Simulation summary

* cubic InP [F-43m], stretched along [100] with all other stress components relaxed to a constant 4 GPa hydrostatic pressure, stress and strain in excess of their hydrostatic values: DFT (r2SCAN) (remark: past the first instability in r2SCAN) bond distance r_In–P (bond with the largest elongation, ε_tensile = 25%) 2.634 Å